First-principles data

According to B1WC, N-site O (site 2 of 6) in ScGaAl4N6 (P3m1, trigonal) (1 in every 24 substituted) has a computed max. energy gap near EF of 3.076 eV, a computed highest occupied to lowest unoccupied eigenvalue gap of 0.609 eV, a net spin magnetisation per cell of 1 Bohr magnetons and a largest atomic spin magnetic moment of 0.164 Bohr magnetons.